{"compound": "CsCl-type CsI", "space_group": "Pm-3m", "method": "r2SCAN meta-GGA", "elastic constant C44 [GPa]": 6.62, "Poisson's ratio (Hill average)": 0.246, "longitudinal speed of sound in a polycrystal [km/s]": 2.250, "transverse speed of sound in a polycrystal [km/s]": 1.306, "elastic Debye temperature [K]": 117.8, "lab value": "C44 6.29 GPa (CsCl type, single crystal, 298 K), Poisson's ratio 0.26 (CsCl type), longitudinal speed of sound 2.212 km/s (CsCl structure, polycrystal, derived from elastic constants and density, VRH average), transverse speed of sound 1.276 km/s (CsCl type, 286 K, Hill average from single-crystal constants, ultrasonic pulse), Debye temperature 100 K"}